{"formula": "tetragonal SrCa5Mg4", "sg": "P4/mmm", "xc": "r2SCAN", "ε_2^inter(0.5 eV)": 39, "ε_2^inter(0.75 eV)": 13, "ε_2^inter(1 eV)": 9.0, "ε_2^inter(1.25 eV)": 12, "ε_2^inter(1.5 eV)": 9.7, "ε_2^inter(2 eV)": 7.3}
{"formula": "monoclinic C6H24F6N2O2Sn", "sg": "C2/m", "xc": "r2SCAN+rVV10", "occupation n_5p per Sn atom": 0.7, "occupied Sn 5p band centre relative to the VBM [eV]": -3.54, "occupation n_2p per C atom": 3.2, "occupied C 2p band centre relative to the VBM [eV]": -3.30, "occupation n_2p per O atom": 5.0, "occupied O 2p band centre relative to the VBM [eV]": -2.28}
{"formula": "orthorhombic CrAl2", "sg": "Cmcm", "xc": "r2SCAN", "R(450 nm) [%]": 46, "R(550 nm) [%]": 53, "R(633 nm) [%]": 52, "R(650 nm) [%]": 52}
{"formula": "monoclinic BaFeP2O7", "sg": "P2_1/c", "xc": "r2SCAN+U", "pressure coefficient of the band gap dE_g/dP [meV/GPa]": -7.8, "computed bandgap volume deformation potential α_V [eV]": 0.49, "computed rate of change of the minimum vertical gap with the natural logarithm of volume [eV]": 0.58, "log-log slope of magnetic moment versus volume": 0.00, "bulk modulus B [GPa]": 63.1}
{"formula": "triclinic LiIn2TiCl6", "sg": "P-1", "xc": "r2SCAN+U", "average spin moment per Ti atom including induced moments [μ_B]": 1}
{"formula": "tetragonal YMg4Au5", "sg": "P4/mmm", "xc": "r2SCAN", "Re(ε) at 633 nm": -17, "Im(ε) at 633 nm": 15}
{"formula": "tetragonal CrF3", "sg": "P4/mbm", "xc": "r2SCAN+U", "computed bandgap [eV]": 3.3}
{"formula": "monoclinic Hf4FeCoP2", "sg": "Pm", "xc": "r2SCAN", "11 component of the elastic stiffness tensor in Voigt notation [GPa]": 306, "12 component of the elastic stiffness tensor in Voigt notation [GPa]": 114, "13 component of the elastic stiffness tensor in Voigt notation [GPa]": 91.3, "22 component of the elastic stiffness tensor in Voigt notation [GPa]": 259, "23 component of the elastic stiffness tensor in Voigt notation [GPa]": 128, "33 component of the elastic stiffness tensor in Voigt notation [GPa]": 253}
{"formula": "hexagonal In3Sb", "sg": "P6_3/mmc", "xc": "HSE06", "computed bandgap [eV]": 0.0}
{"formula": "PdBi4", "sg": "P4/nbm", "xc": "r2SCAN+rVV10", "shear modulus G [GPa]": 13.4, "Young's modulus (Y) [GPa]": 37.6, "Poisson's ratio": 0.40, "theoretical density [g/cc]": 11.3, "bulk modulus B [GPa]": 61.7, "universal elastic anisotropy (A_U)": 2.7}
{"formula": "tetragonal HfTi2GaC", "sg": "P4/mmm", "xc": "r2SCAN", "N(E_F) with SOC [per eV per atom]": 0.53}
{"formula": "AuCm3O6", "sg": "P-1", "xc": "HSE06", "computed E_g (direct) [eV]": 2.86, "computed band gap including spin-orbit coupling [eV]": 2.32}